DFT results

Ba2SrAs2 (barium strontium arsenide) (space group P-3m1) by PET-MAD-S 1.6 (machine-learned potential) => B0 34 GPa